r2SCAN+rVV10 shifted to the HSE06 gap run on SiPI (space group Pca21) finished: a-axis refractive index at 589 nm = 2.63, RI at 589 nm (along b) = 2.80, index of refraction for c-polarized light (589 nm) = 2.76
r2SCAN+rVV10 shifted to the HSE06 gap run on Ba2NpSe4 (space group Pbam) finished: a-axis refractive index at 589 nm = 2.52, RI at 589 nm (along b) = 2.63, index of refraction for c-polarized light (589 nm) = 2.65
r2SCAN shifted to the HSE06 gap run on NpZn3As3 (space group No. 148) finished: index of refraction at 589 nm for light polarized perpendicular to the c-axis = 3.78, index of refraction for c-polarized light (589 nm) = 3.93
r2SCAN shifted to the HSE06 gap run on Th3As2N2 (space group No. 12) finished: RI at 589 nm (along b) = 3.63, n at 589 nm along the indicatrix axis 46° from the crystallographic c axis = 3.82, RI at 589 nm (vibration direction 14° from a) = 4.28
r2SCAN shifted to the HSE06 gap run on PbHF3 (space group No. 11) finished: n at 589 nm along the indicatrix axis 25° from the crystallographic c axis = 1.73, RI at 589 nm (along b) = 1.75, RI at 589 nm (vibration direction 12° from a) = 1.79
r2SCAN+rVV10 shifted to the HSE06 gap run on ScCmCl6 (space group C2) finished: n(589 nm, E ⊥ ab) = 1.80, a-axis refractive index at 589 nm = 1.84, RI at 589 nm (along b) = 1.85
r2SCAN shifted to the HSE06 gap run on Bi2ZnPdO6 (space group No. 146) finished: index of refraction at 589 nm for light polarized perpendicular to the c-axis = 3.22, index of refraction for c-polarized light (589 nm) = 3.01
r2SCAN+rVV10 shifted to the HSE06 gap run on GdI2Cl (space group No. 12) finished: n at 589 nm along the indicatrix axis 46° from the crystallographic c axis = 1.91, RI at 589 nm (along b) = 1.93, RI at 589 nm (vibration direction 27° from a) = 2.02
r2SCAN+rVV10 shifted to the HSE06 gap run on LiUI4Br2 (space group No. 12) finished: RI at 589 nm (vibration direction 39° from a) = 2.40, RI at 589 nm (along b) = 2.80, n at 589 nm along the indicatrix axis 43° from the crystallographic c axis = 2.87
r2SCAN shifted to the HSE06 gap run on HoB12H12 (space group No. 15) finished: n at 589 nm along the indicatrix axis 7° from the crystallographic c axis = 1.68, refractive index nearly perpendicular to (100) at a wavelength of 589 nm = 1.86, RI at 589 nm (along b) = 1.98
r2SCAN+rVV10 shifted to the HSE06 gap run on HgTe (space group No. 62) finished: a-axis refractive index at 589 nm = 3.89, RI at 589 nm (along b) = 4.51, index of refraction for c-polarized light (589 nm) = 4.09; vs experiment: HgTe (F-43m): refractive index 3.7
r2SCAN shifted to the HSE06 gap run on Na2CuP (space group No. 63) finished: a-axis refractive index at 589 nm = 2.71, RI at 589 nm (along b) = 3.73, index of refraction for c-polarized light (589 nm) = 2.85